Computed values

| crystal | space group | case | functional | remark | ⁹¹Zr principal hyperfine coupling constant of smallest magnitude [MHz] | A(⁹¹Zr) principal value (middle in magnitude) [MHz] | largest-magnitude principal value of the ⁹¹Zr hyperfine tensor [MHz] |
|---|---|---|---|---|---|---|---|
| HZO | Pc | Y_Hf–La_Hf, polar orthorhombic phase, Hf and Zr in alternate (001) planes, charge -1, spin 1/2, about C1 symmetry, nucleus: Zr with 7 O at 2.03 to 2.28 Å, 2.07 Å from the atom with the most spin | DFT-HSE06 | this charge is never the stable one; the isotropic part is numerically unsure by about 3 MHz; the isotropic part lacks core polarization | 14.2 | 14.5 | 16.5 |
| wurtzite AlN | P63mc | Zr on Al's site next to a vacancy of N, charge -1, spin 1/2, about Cs symmetry, nucleus: Zr with 4 N at 2.12 to 2.86 Å, part of the defect and with the most spin | DFT-HSE06 | hardly checked against measurements for such a metal; much of the isotropic part may be the PAW potential's error; the isotropic part is numerically unsure by about 3 MHz; the orbital term is left out, and may be large; the isotropic part lacks core polarization | 7.25 | 29.2 | -72.9 |
| monoclinic hafnium oxide | P21/c | Zr_Hf–Ti_Hf, charge -2, spin 1, about C1 symmetry, nucleus: Zr with 7 O at 1.96 to 2.31 Å, part of the defect, 3.91 Å from the atom with the most spin | DFT-HSE06 | hardly checked against measurements for such a metal; the isotropic part is numerically unsure by about 3 MHz; the isotropic part lacks core polarization | 1.10 | 1.34 | 2.48 |
| monoclinic ZrO2 | P21/c | Ag on Zr's site, charge -2, spin 1/2, about C1 symmetry, nucleus: Zr with 7 O at 1.97 to 2.28 Å, 3.84 Å from the atom with the most spin | DFT-HSE06 | hardly checked against measurements for such a metal; the isotropic part is numerically unsure by about 3 MHz; the isotropic part lacks core polarization | -3.56 | -3.92 | -7.40 |